Computed values

* calcite-type GaBO3 in R-3c, neutral Ga vacancy, 40-atom cell, from the pure elements: MACE-MPA-0 (machine-learned potential) formation energy 9.4 eV